First-principles data

With HSE06 hybrid DFT, we obtain for Si on Hf's site next to Zr on Hf's site in HfO2 in Pca21 (charge -1, spin 1/2, about C1 symmetry, nucleus: O with 3 Hf at 2.08 to 2.14 Å, 2.61 Å from the atom with the most spin) (remark: the electron may be partly the host's own) a ¹⁷O A-tensor eigenvalue of smallest magnitude of -43.4 MHz, an oxygen-17 hyperfine interaction tensor eigenvalue with the middle absolute value of -43.4 MHz, an oxygen-17 hyperfine interaction tensor eigenvalue farthest from zero of -58.6 MHz and an A_iso^core(¹⁷O) of 3.25 MHz.

Calculations on Ni_Al in α-aluminum oxide (charge 0, spin 1/2, about C1 symmetry, nucleus: O with 3 Al at 1.84 to 1.96 Å and 1 Ni at 2.01 Å, 2.01 Å from the atom with the most spin) with HSE06 hybrid DFT yield a ¹⁷O A-tensor eigenvalue of smallest magnitude of -31.2 MHz, an oxygen-17 hyperfine interaction tensor eigenvalue with the middle absolute value of -31.3 MHz, an oxygen-17 hyperfine interaction tensor eigenvalue farthest from zero of -69.4 MHz and an A_iso^core(¹⁷O) of 9.40 MHz.